DFT results

Crystal	Symmetry	Case	Theory	Remark	Result
wurtzite GaN	P63mc	P on N's site next to interstitial F, charge 0, spin 1/2, about Cs symmetry	PBEsol on HSE06 geometries	this charge is never the stable one	net spin on all the F atoms 0.13 electrons; net spin on all the Ga atoms 0.19 electrons; net spin on all the N atoms 0.32 electrons; net spin on all the P atoms 0.35 electrons
low quartz (SiO2)	-	nearest-neighbor F_O–V_O pair, q = 0, S = 1/2, approximately C1 symmetry	r²SCAN on HSE06 geometries	-	net spin on all the F atoms 0.01 electrons; net spin on all the O atoms 0.27 electrons; net spin on all the Si atoms 0.72 electrons
HfZrO4	Pc	nearest-neighbor F_O–H_i pair, polar orthorhombic phase, alternating Hf/Zr (001) layers, charge state +1, S = 1/2, O site coordinated by 1 Hf and 2 Zr (average distance 2.11 Å), approximately C1 symmetry	r²SCAN on HSE06 geometries	this charge is never the stable one	net spin on all the F atoms 0.01 electrons; net spin on all the H atoms 0.00 electrons; net spin on all the Hf atoms 0.15 electrons; net spin on all the O atoms 0.29 electrons; net spin on all the Zr atoms 0.55 electrons
InGaZnO4	P2/m	nearest-neighbor Sn_Ga–F_i pair, row-ordered Ga/Zn, charge state +1, S = 1/2, approximate Cs symmetry	HSE06	-	net spin on all the F atoms 0.02 electrons; net spin on all the Ga atoms -0.02 electrons; net spin on all the In atoms 0.00 electrons; net spin on all the O atoms 0.99 electrons; net spin on all the Sn atoms 0.00 electrons; net spin on all the Zn atoms 0.01 electrons
monoclinic HfO2	P21/c	F on O's site next to interstitial F, charge -1, spin 1/2, on the O site with 3 Hf at a mean 2.08 Å, about C1 symmetry	HSE06	-	net spin on all the F atoms 0.01 electrons; net spin on all the Hf atoms 0.65 electrons; net spin on all the O atoms 0.34 electrons
Si2N2O	Cmc21	F on O's site next to a vacancy of Si, charge -1, spin 1, about C1 symmetry	HSE06	-	net spin on all the F atoms 0.00 electrons; net spin on all the N atoms 1.92 electrons; net spin on all the O atoms 0.02 electrons; net spin on all the Si atoms 0.06 electrons
alpha-quartz GeO2	P3121	F on O's site, charge 0, spin 1/2, about C1 symmetry	r²SCAN on HSE06 geometries	this charge is never the stable one	net spin on all the F atoms 0.10 electrons; net spin on all the Ge atoms 0.50 electrons; net spin on all the O atoms 0.40 electrons
bixbyite In2O3	-	nearest-neighbor F_O–F_i pair, q = +1, S = 1/2, approximately C1 symmetry	DD-PBE0 on HSE06 geometries	-	net spin on all the F atoms 0.03 electrons; net spin on all the In atoms -0.03 electrons; net spin on all the O atoms 1.00 electrons